BiO8RuSc2 (No. 65) / r²SCAN / Sc quadrupolar coupling constant CQ (absolute value) 7.67 MHz / maximum scandium nuclear quadrupole resonance (NQR) frequency 1.51 MHz / Ru-site Vzz -17.2 ×10²¹ V/m² / EFG asymmetry (Ru) 0.13 / Ru quadrupolar coupling constant CQ (absolute value) 192 MHz / maximum ruthenium nuclear quadrupole resonance (NQR) frequency 57.3 MHz
C2H6ClN3OS (No. 14) / r²SCAN+rVV10 / S quadrupolar coupling constant CQ (absolute value) 30.9 MHz / maximum sulfur nuclear quadrupole resonance (NQR) frequency 16.7 MHz / Cl-site Vzz -1.96 ×10²¹ V/m² / EFG asymmetry (Cl) 0.05 / Cl quadrupolar coupling constant CQ (absolute value) 3.87 MHz / maximum chlorine nuclear quadrupole resonance (NQR) frequency 1.94 MHz
Ca2Co2GeC (Immm) / r²SCAN / Co quadrupolar coupling constant CQ (absolute value) 34.7 MHz / maximum cobalt nuclear quadrupole resonance (NQR) frequency 7.09 MHz / Ge-site Vzz -15.0 ×10²¹ V/m² / EFG asymmetry (Ge) 0.83 / Ge quadrupolar coupling constant CQ (absolute value) 70.9 MHz / maximum germanium nuclear quadrupole resonance (NQR) frequency 11.1 MHz
MgRhTiZn (No. 99) / r²SCAN / Ti quadrupolar coupling constant CQ (absolute value) 9.43 MHz / maximum titanium nuclear quadrupole resonance (NQR) frequency 2.02 MHz / Rh-site Vzz -7.38 ×10²¹ V/m² / EFG asymmetry (Rh) 0.00 / Zn-site Vzz 1.68 ×10²¹ V/m² / EFG asymmetry (Zn) 0.00
HfZr6Al (P4/mmm) / r²SCAN / Al quadrupolar coupling constant CQ (absolute value) 2.96 MHz / maximum aluminum nuclear quadrupole resonance (NQR) frequency 0.887 MHz
Br6K4Ni (No. 167) / r²SCAN+U+rVV10 / Br quadrupolar coupling constant CQ (absolute value) 122 MHz / maximum bromine nuclear quadrupole resonance (NQR) frequency 61.2 MHz
AlGe4Hf2 (No. 115) / r²SCAN / Al quadrupolar coupling constant CQ (absolute value) 0.500 MHz / maximum aluminum nuclear quadrupole resonance (NQR) frequency 0.150 MHz
Ca2Ge3InZn4 (No. 115) / r²SCAN / In quadrupolar coupling constant CQ (absolute value) 278 MHz / maximum indium nuclear quadrupole resonance (NQR) frequency 46.3 MHz
CoCu3S4 (No. 121) / r²SCAN / S quadrupolar coupling constant CQ (absolute value) 0.958 MHz / maximum sulfur nuclear quadrupole resonance (NQR) frequency 0.524 MHz
CuGa2Pd4Sc (No. 123) / r²SCAN / Pd quadrupolar coupling constant CQ (absolute value) 84.6 MHz / maximum palladium nuclear quadrupole resonance (NQR) frequency 22.9 MHz / Cu-site Vzz 0.61 ×10²¹ V/m² / EFG asymmetry (Cu) 0.00 / Cu quadrupolar coupling constant CQ (absolute value) 3.27 MHz / maximum copper nuclear quadrupole resonance (NQR) frequency 1.63 MHz
Ti2VCu (P4/mmm) / r²SCAN / V quadrupolar coupling constant CQ (absolute value) 3.74 MHz / maximum vanadium nuclear quadrupole resonance (NQR) frequency 0.802 MHz / Cu-site Vzz -2.58 ×10²¹ V/m² / EFG asymmetry (Cu) 0.00 / Cu quadrupolar coupling constant CQ (absolute value) 13.7 MHz / maximum copper nuclear quadrupole resonance (NQR) frequency 6.85 MHz
CdGd2In2LaMg3 (No. 38) / r²SCAN / In quadrupolar coupling constant CQ (absolute value) 158 MHz / maximum indium nuclear quadrupole resonance (NQR) frequency 26.1 MHz